Calculated properties

[r²SCAN] cubic W7Mo (Im-3m), silicon dissolved at low concentration: dissolution energy of silicon = 0.24 eV, heat of solution of silicon at its solubility limit = 1.51 eV, relaxation volume of the Si solute = -3.4 Å³
[r²SCAN] Ta2GaN (P63/mmc), dilute Si solute: dissolution energy of silicon = 0.30 eV, heat of solution of silicon at its solubility limit = 1.28 eV, relaxation volume of the Si solute = -1.9 Å³
[r²SCAN] orthorhombic Ir3B2 (Fdd2), silicon dissolved at low concentration: dissolution energy of silicon = -0.41 eV, heat of solution of silicon at its solubility limit = 1.29 eV, relaxation volume of the Si solute = 7.6 Å³
[r²SCAN] hexagonal MoRu3 (P63/mmc), silicon dissolved at low concentration: dissolution energy of silicon = -1.12 eV, heat of solution of silicon at its solubility limit = 0.25 eV, relaxation volume of the Si solute = -0.9 Å³
[r²SCAN] rock-salt HfN, silicon dissolved at low concentration: dissolution energy of silicon = 2.62 eV, heat of solution of silicon at its solubility limit = 3.81 eV, relaxation volume of the Si solute = 13.8 Å³
[r²SCAN] tetragonal YZr2N3 (I4/mmm), silicon dissolved at low concentration: dissolution energy of silicon = 1.34 eV, heat of solution of silicon at its solubility limit = 3.07 eV, relaxation volume of the Si solute = 15.1 Å³
[r²SCAN] cubic NbGe (P213), silicon dissolved at low concentration: dissolution energy of silicon = -0.21 eV, heat of solution of silicon at its solubility limit = 0.44 eV, relaxation volume of the Si solute = -1.9 Å³
[r²SCAN] cubic WMo (Fd-3m), silicon dissolved at low concentration: dissolution energy of silicon = -0.07 eV, heat of solution of silicon at its solubility limit = 1.23 eV, relaxation volume of the Si solute = -3.6 Å³